Simulation summary

At the r²SCAN level, a two-dimensional crystal of NbS<sub>6</sub>Sn<sub>2</sub> (P-31m) (2 layers) shows a mean density of states in a window of roughly ±0.2 eV centred on E<sub>F</sub> of 0.197 states/eV per atom.